Calculated properties

[r2SCAN+rVV10] clean (111) facet of Cu, tricarbonyl(trimethylenemethane)ruthenium adsorbed on a full inhibitor layer of p-toluidine (bound by toluidine → C7H8N* + ½ H2; 4.0 per nm²), simulation cell cross-section 1.48 nm²: shortest distance from the molecule's O to an inhibitor's H = 2.50 Å, height of the precursor's Ru above the undisturbed layer's top heavy atom = 2.8 Å, net Bader charge of the adsorbed molecule = -0.02 e
[r2SCAN+rVV10] bare TiN(100), MoO2Cl2 adsorbed on a full inhibitor layer of butylsilane (bound by SiH3(nBu) → SiC4H11* + ½ H2; 5.6 per nm²), 1.78 nm² cell (remark: it binds more strongly between the inhibitors): shortest distance from the molecule's Mo to an inhibitor's H = 2.97 Å, height of the precursor's Mo above the undisturbed layer's top heavy atom = 3.1 Å, net Bader charge of the adsorbed molecule = -0.12 e